NaGaTe2 [R-3m] was studied in r2SCAN+rVV10, where its net magnetization equals 0.0 μ_B/atom.
Within r2SCANh, In1 S3 Sc1 [Cmc2_1] is found to have a net magnetization of 0.0 μ_B/atom.
Os1 Si3 Th1 [I4mm] was studied in DFT (r2SCAN), where its net magnetization equals 0.0 μ_B/atom.
Within DFT (r2SCAN), B4 Mn2 Ti1 [Immm] is found to have a net magnetization of 0.7 μ_B/atom.
Au1 La1 Sb2 [P4/nmm] was studied in DFT (r2SCAN), where its net magnetization equals 0.0 μ_B/atom.
Mn3 O16 P4 Sn1 [Pm] was studied in r2SCAN+U, where its net magnetization equals 0.0 μ_B/atom.
Cd3 Hg1 Se4 [P-43m] was studied in r2SCAN+rVV10, where its net magnetization equals 0.0 μ_B/atom.
Experimentally, Ge2 Mn2 Nd1 (I4/mmm) has a saturation moment per atom of 1.2 μB (ThCr2Si2 type, powder, 4.2 K, at 20 kOe, Faraday method). Ge2 Mn2 Nd1 [I4/mmm] was studied in DFT (r2SCAN) (remark: 4f moments left out), where its net magnetization equals 0.0 μ_B/atom.
BaY2F8 [I222] was studied in DFT (r2SCAN), where its net magnetization equals 0.0 μ_B/atom.
PrPt3In2 [Pnma] was studied in DFT (r2SCAN) (remark: 4f moments left out), where its net magnetization equals 0.0 μ_B/atom.
Bi1 Sr2 [I4/mmm] was studied in rev-vdW-DF2, where its net magnetization equals 0.0 μ_B/atom.
Ba2 H1 I1 O1 [Cmme] was studied in r2SCAN+rVV10, where its net magnetization equals 0.0 μ_B/atom.